Calculated properties

Formula & Space group & Theory & Formation energy [eV per atom] \\
\hline
Tl$_{3}$Cu$_{2}$AlMo$_{4}$O$_{16}$ & I-42d & r2SCAN+U & -1.76 \\